Simulation summary

MACE-MPA-0 (machine-learned potential) predicts that Cu2InGaO4 [P2/m, #10] (remark: without LO-TO splitting) has an ω_max(Γ) of 626 cm^-1.